Calculated properties

Crystal	Symmetry	Functional	Remark	Result	lab value
CsTe4Y	P4/nbm	HSE06	-	calculated smallest valence-to-conduction band separation at the same k-point 1.50 eV	-
CaO6PrSbSr	P-1	HSE06	4f levels left out	calculated smallest valence-to-conduction band separation at the same k-point 5.63 eV	-
MoTe2O7	P21/c	HSE06	-	calculated smallest valence-to-conduction band separation at the same k-point 4.06 eV; calculated Eg (with SOC) 3.96 eV	-
HfO4Sn	P2/c	r2SCANh	-	calculated smallest valence-to-conduction band separation at the same k-point 5.19 eV; calculated Eg (with SOC) 5.13 eV; volumetric mass density 8.33 g/cm³; energy relative to competing phases 30 meV per atom	-
CrO6ScTe	P-31c	HSE06	-	calculated smallest valence-to-conduction band separation at the same k-point 4.20 eV; calculated Eg (with SOC) 4.09 eV	-
Ba2MnSe3	Pnma	HSE06	-	calculated smallest valence-to-conduction band separation at the same k-point 2.53 eV; calculated Eg (with SOC) 2.49 eV	-
As4MgSi2Zn	I-4	HSE06	-	calculated smallest valence-to-conduction band separation at the same k-point 1.81 eV; volumetric mass density 4.10 g/cm³; energy relative to competing phases 12 meV per atom	-
Hg3S4Zn	I-42m	HSE06	-	calculated smallest valence-to-conduction band separation at the same k-point 1.01 eV	-
Sr2BeSi2O7	P-421m	HSE06	-	calculated smallest valence-to-conduction band separation at the same k-point 6.99 eV; calculated Eg (with SOC) 6.80 eV	-
WMo2O6	P42/mnm	HSE06	-	calculated smallest valence-to-conduction band separation at the same k-point 1.28 eV; volumetric mass density 7.56 g/cm³	-
Ga4Te3S	P63mc	r2SCAN+rVV10	-	calculated smallest valence-to-conduction band separation at the same k-point 0.79 eV	-
spinel CoMn2O4	-	HSE06	-	calculated smallest valence-to-conduction band separation at the same k-point 2.88 eV; volumetric mass density 5.10 g/cm³; energy relative to competing phases -40 meV per atom	-
AlCd2CuS4	Cm	HSE06	-	calculated smallest valence-to-conduction band separation at the same k-point 1.70 eV; volumetric mass density 4.01 g/cm³; energy relative to competing phases 66 meV per atom	-
kesterite Ag2GeS4Zn	I-4	r²SCAN	-	calculated smallest valence-to-conduction band separation at the same k-point 1.43 eV	Ag2GeS4Zn (tetragonal, I-42m): band gap 2.5 eV
Ag2CrF8	P-1	HSE06	-	calculated smallest valence-to-conduction band separation at the same k-point 1.94 eV	-
Ra2PrInSe5	Cmc21	HSE06	4f levels left out	calculated smallest valence-to-conduction band separation at the same k-point 1.85 eV	-